Simulation summary

## gold, film, in (111) orientation,, about 13 Å thick
DFT (r2SCAN) results
work function: 4.95 eV

## MoTaSe4 in Cm, #8, nanosheet, 1 layer
PBE+D3(BJ) results
work function: 5.36 eV

## Sn2SbCl in R-3m, (11-20) surface, 6.7 Å film
hybrid DFT (HSE06) results
work function: 4.37 eV

## Mo4GaS8 in F-43m, (001) surface, 9.8 Å film
DFT-PBE results
remark: doubtful
work function: 5.06 eV

## ReWSe4 in Cm, #8, nanosheet, 1 layer
PBE+D3(BJ) results
work function: 4.29 eV

## WMoN2 in P3m1, (11-20) surface, 8.7 Å film
DFT (r2SCAN) results
work function: 4.07 eV

## NbVN2(110) slab in Cmc2_1, #36, 11.8 Å film
DFT (LDA) results
work function: 3.22 eV

## B2 ruthenium monoaluminide(110) slab, 10.6 Å film
DFT-PBE results
work function: 4.73 eV